Computed values

| Crystal | Space group | System | Theory | Remark | Result |
|---|---|---|---|---|---|
| non-crystalline Al2O3 carrying 7.2 fluorine atoms per nm² of surface | - | O atom (bonded to C) of intact adsorbed CO2, coverage 0.90 per nm² | r2SCAN+rVV10 | one small patch, and a learned potential made the glass; the surface is metastable, as it has a lower form | O-C bond distance 1.14 angstrom; height above the topmost non-hydrogen atom of the adsorbate-free surface 1.7 angstrom |
| single Ge atom adsorbed on Zn(0001) | - | - | r2SCAN+rVV10 | - | nearest-neighbour distance to Zn at the preferred adsorption site 2.50 angstrom; z_ad − z_top(clean) at the lowest-energy site 1.93 angstrom; Bader charge at the preferred adsorption site -0.19 e; adatom spin moment magnitude (Hirshfeld) at the preferred adsorption site 0.00 Bohr magnetons |
| Al2Au | Fm-3m, #225 | unsupported (110) film with a thickness of 0.64 nm, made, 3 atomic layers, 300 K, current along [001] | PBEsol on rescaled r2SCAN geometries | not checked against measurements | ballistic-limit G/W 6.37 G₀/nm; ballistic Landauer conductance per cross-sectional area G/A 0.776 ×10¹⁵ S/m²; conductance per unit cross section relative to bulk in the ballistic limit 1.04; σ/σ_bulk (same constant τ) 0.817 |
| ScAl3 | Pm-3m, #221 | vacancy-mediated K diffusion, on Al's site, paired with a vacancy of Al | optB86b-vdW on r2SCAN geometries | not checked against measurements | binding energy of the solute–vacancy pair (positive values mean binding) 0.88 eV |
| Fe_n cluster (n = 3) adsorbed on a 1T-phase HfS2 monolayer | - | lowest flat-lying form | r2SCAN+rVV10 | - | minimum Fe-Fe interatomic distance in the cluster 2.38 angstrom; closest contact with a surface S atom 2.19 angstrom; overall charge state of the cluster from Bader charge analysis 1.28 e; cluster net spin magnetic moment from Hirshfeld analysis 7.2 Bohr magnetons; adhesion energy relative to the free cluster frozen in its supported geometry (positive = bound) 6.38 eV |
| an O vacancy with Mg in place of Hf beside it near the interface of amorphous HfO2 on amorphous In2O3 | - | 0.6 Å into the amorphous In2O3 from interface 1 | r2SCAN | one site in one model; a lower state of another sort isn't counted; a lower structure may be missing; not checked against measurements | passivation reaction energy (negative if exothermic) exchanging atoms with hcp Mg and hcp Hf (Fermi level at mid-gap of amorphous In2O3) 5.39 eV |
| Rh(111) with no preadsorbed species | - | band of the skeletal bend at C bonded to Ni, O and Rh (mixed with the skeletal bend at Ni bonded to three C and three Rh; skeletal bend at Rh bonded to C, Ni and 9 Rh; the higher in wavenumber of 2 such; 3 modes per cell) at the reacting site after the step Ni(CO)4 → Ni(CO)3* + CO*, 1.0 nm² cell | rev-vdW-DF2 | such values missed their lab check in r2SCAN+rVV10; the product may have lower forms | intensity-weighted mean harmonic frequency 385 cm⁻¹ |
| GaAs | - | complex of an interstitial Li atom and Ga on the As site, charge -1, C3v symmetry, local vibrational mode: the 3rd highest of 3, mostly of atoms other than the defect's Li | PBEsol at r2SCAN's lattice | may lie within the host's longitudinal optical band | vibrational wavenumber in the harmonic approximation using a cell with 64 sites and a single k point 293 cm⁻¹ |
| amorphous Ga2O3 (a-Ga2O3) | - | O atom (neighbours Ga at 1.85 Å (which has 4 O), Ga at 1.85 Å (5 O), Ga at 2.06 Å (4 O); 2.12 Å from the defect) at an O vacancy holding two H (charge 0; as two H on metals; the missing O was bonded to 3 Ga; nearest metals Ga at 1.6 Å, Ga at 2.0 Å, Ga at 2.1 Å, Ga at 3.0 Å and Ga at 3.6 Å) | HSE06 on r2SCAN geometries | such values missed their lab check; a learned potential made the glass | NQCC C_Q for ¹⁷O 4.70 MHz; quadrupole asymmetry parameter η 0.42 |
| Br-covered Si(111) at 2.6 Br atoms/nm², starting from the clean (2×2) reconstruction with adatoms and rest atoms | - | 1.53 nm² cell | r2SCAN+rVV10 | - | total number of ruptured back bonds in the cell 0 |
| reaction MoH2(cyclo[CCHCHCHCH])(Cp)* → MoH2(Cp)* + cyclo[CCHCHCHCH]* on Mo(110) | - | - | harmonic transition-state theory on optB88-vdW//rev-vdW-DF2 | the same calculation in rev-vdW-DF2 missed its lab check on barriers; an adsorbate's ring lies on the surface, and has nearly left its metal | log₁₀ of the forward rate constant k_f (s⁻¹) at 200 °C 5.1; log₁₀ of the forward rate constant k_f (s⁻¹) at 300 °C 6.5; log₁₀ of the forward rate constant k_f (s⁻¹) at 400 °C 7.4 |
| amorphous oxide of In and Zn in the atomic ratio 5:1 | - | O atom (bonded to 3 In; 3.09 Å from the defect) at interstitial H (charge -1; as a hydroxyl; nearest metals In at 2.5 Å, In at 2.5 Å, In at 2.6 Å, In at 2.9 Å and In at 2.9 Å) | r2SCAN | such values missed their lab check; a learned potential made the glass; the structure isn't a minimum in HSE06; it may ionize in a larger cell; metals trap two of the electrons, and in HSE06 such forms are almost never as stable as charge +1; includes a lasting rearrangement of the glass | NQCC C_Q for ¹⁷O 5.41 MHz; quadrupole asymmetry parameter η 0.48 |